Simulation summary

## RbK3S4 (C2), interstitial H
r2SCAN+rVV10, against HSE06's band edges results
donor ionisation energy (EC − ED): 2.08 eV
Hi acceptor level above the VBM: 1.19 eV
deepest defect transition level, from the nearer of the VBM and CBM: 1.19 eV